Task: estimate the r2SCAN+rVV10 result for a rearranged, initially bare monoclinic HfO$_{2}$(001) surface at an adsorbed HF coverage of 8.5 nm⁻² (cell area 1.05 nm²) (remark: a rebuilt layer, which a real surface needn't reach; from a provisional projection).
Answer: mean ICOHP of the intact back bonds to Hf before the modification (surface O bonded to 1 H of the added atoms) -7.22 eV and mean ICOHP of the intact back bonds to Hf after the modification (surface O bonded to 1 H of the added atoms) -4.91 eV